compound, symmetry, case, method, remark, result
Ga3Al4As4Sb3, "R3m, #160", -, SG4, -, hole mass (harmonic mean over directions) 0.125 m_e
La3YAl2O9, "P3m1, #156", -, DFT-r2SCAN, -, hole mass (harmonic mean over directions) 4.214 m_e
MgSrO4, C2/m, at 12 GPa, DFT-r2SCAN, doubtful, hole mass (harmonic mean over directions) 1.293 m_e
Ga4Al3Sb2As5, Imm2, -, DFT-PBEsol, -, hole mass (harmonic mean over directions) 0.104 m_e
C18H16S2, "P2_1/c, #14", pressurized to 3 GPa, rVV10, doubtful: the cell isn't fully relaxed, hole mass (harmonic mean over directions) 2.910 m_e
Ba5Sb2OSe, "P4/mmm, #123", -, MVS, -, hole mass (harmonic mean over directions) 0.338 m_e
C10H14O4Pt, "P-1, #2", pressurized to 3 GPa, r2SCAN+rVV10, -, hole mass (harmonic mean over directions) 1.467 m_e
CuInSi2O6, "R3, #146", -, DFT-PBEsol, doubtful: the gap is so narrow that the bands may be inverted, hole mass (harmonic mean over directions) 3.938 m_e
BaAl4O7, "C2/c, #15", -, DFT-PBEsol, doubtful, hole mass (harmonic mean over directions) 1.715 m_e
C6H7N3O3, "P2_1/c, #14", "+1.6% equibiaxial strain in (001), other strain components zero", r2SCAN+D3(BJ), doubtful, hole mass (harmonic mean over directions) 5.874 m_e
lead bromide, "R-3m, #166", -, MS1, doubtful, hole mass (harmonic mean over directions) 1.226 m_e
CsBiSSe, "R3m, #160", "+1.6% equibiaxial strain in (0001), other strain components zero", r2SCAN+SOC, -, "hole mass (harmonic mean over directions) 0.892 m_e; energy relative to the unstrained cell 4.012 meV/atom; mean in-plane stress, positive in tension 1.194 GPa"
Sn5SSe9, "P3m1, #156", -, DFT (LDA), -, hole mass (harmonic mean over directions) 0.483 m_e
Ba2Si3O8, P21, "+1.5% biaxial strain in the (001) plane, other dimensions held", DFT-r2SCAN, doubtful, hole mass (harmonic mean over directions) 5.627 m_e
Cs3MoO3H3, R3, on the lattice of Cs3MoO3F3, AM05, doubtful, hole mass (harmonic mean over directions) 8.997 m_e
BeCd3SeTe3, "Amm2, #38", -, DFT-r2SCAN, -, hole mass (harmonic mean over directions) 0.258 m_e